Simulation summary

Co_3 cluster on the hydroxylated (1̄11) surface of monoclinic HfO₂ with 2.3 nm⁻² terminal OH and 2.3 nm⁻² bridging OH (adsorption only, no surface reaction) was studied in PBEsol (remark: the same calculation in r2SCAN+rVV10 missed its lab check; rests on an intact structure that is metastable against reacting with the surface), where its energy of the heaped or upright form less the flat-lying form equals 0.47 eV.
Within RPBE, a 6-atom W cluster on bare C54-TiSi2(001) (unreacted with the surface) (remark: the same calculation in r2SCAN+rVV10 missed its lab check; rests on an intact structure that is metastable against reacting with the surface; the thin slab distorts; the surface is metastable, as it has a lower form) is found to have an energy of the heaped or upright form less the flat-lying form of -0.45 eV.
Within PBEsol, a 5-atom Cu cluster on α-cristobalite SiO2(101) with 2.4 OSiMe3 and 2.4 OH per nm² (unreacted with the surface) (remark: the same calculation in r2SCAN+rVV10 missed its lab check; may include a change of the surface itself; an atom lies within the surface; the flat form isn't level) is found to have an energy of the heaped or upright form less the flat-lying form of -0.68 eV.
Within r2SCAN+rVV10, the clean TiC(100) surface with an adsorbed Sn_6 cluster (adsorption only, no surface reaction) (remark: this method missed its lab check; a larger cell may hold a lower, longer shape) is found to have an energy of the heaped or upright form less the flat-lying form of 1.01 eV.
a 2-atom Sb cluster on bare InP(110) (unreacted with the surface) was studied in rev-vdW-DF2 (remark: the same calculation in r2SCAN+rVV10 missed its lab check), where its energy of the heaped or upright form less the flat-lying form equals 1.04 eV.
Within rev-vdW-DF2, a 6-atom Fe cluster on bare GaAs(110) (unreacted with the surface) (remark: the same calculation in r2SCAN+rVV10 missed its lab check; a larger cell may hold a lower, longer shape; rests on an intact structure that is metastable against reacting with the surface; the flat form may be barely stable, or a saddle; its magnetic state differs between methods; the flat form isn't level) is found to have an energy of the heaped or upright form less the flat-lying form of -1.54 eV.
Within PBEsol, a cluster of 6 Zn atoms on a single layer of 1T-SnS₂ (adsorption only, no surface reaction) (remark: the same calculation in r2SCAN+rVV10 missed its lab check; the flat form isn't level) is found to have an energy of the heaped or upright form less the flat-lying form of -0.08 eV.
Mg_6 on Si(100)-(2×1) fully terminated by H at one H per dimer atom (adsorption only, no surface reaction) was studied in r2SCAN+rVV10 (remark: this method missed its lab check; a lower flat form between the capping groups may have been missed; a larger cell may hold a lower, longer shape; rests on an intact structure that is metastable against reacting with the surface), where its energy of the heaped or upright form less the flat-lying form equals -0.66 eV.
Within r2SCAN+rVV10, Ta2 cluster adsorbed on monolayer MoTe₂ (adsorption only, no surface reaction) (remark: this method missed its lab check; the heaped form may be barely stable, or a saddle) is found to have an energy of the heaped or upright form less the flat-lying form of 1.26 eV.
the clean RuO₂(110) surface with an adsorbed Pt_6 cluster (adsorption only, no surface reaction) was studied in r2SCAN+rVV10 (remark: this method missed its lab check; the slab's magnetism may be an artefact), where its energy of the heaped or upright form less the flat-lying form equals -0.14 eV.
Within PBEsol, Cu_3 on θ-TaN(0001) terminated by 1 ML NH at the next N sites (adsorption only, no surface reaction) (remark: the same calculation in r2SCAN+rVV10 missed its lab check; rests on an intact structure that is metastable against reacting with the surface; an idealized termination) is found to have an energy of the heaped or upright form less the flat-lying form of -1.00 eV.
a 5-atom Bi cluster on Ag(111) (unreacted with the surface) was studied in PBEsol (remark: the same calculation in r2SCAN+rVV10 missed its lab check), where its energy of the heaped or upright form less the flat-lying form equals 0.86 eV.